{"formula": "free-standing (001) slab of polar orthorhombic (Pca21) Hf0.5Zr0.5O2 with 6 cation layers", "case": "P ∥ c, Hf/Zr layer-ordered, 1×2 supercell, passivated by 2 OH⁻ on the +P face and 2 H⁺ on the −P face, 1 Be_Hf + 1 V_O per 53 Å², dopants in the top cation layer of the +P face", "xc": "r²SCAN+rVV10", "remark": "this method missed its lab check; includes a lasting rearrangement of the host; the doped film is only metastable with the dopants in the middle; includes a rearrangement of a face with the dopants in the middle", "energy change on moving Be from the film's middle to the site, negative if favorable [eV per Be]": -1.343}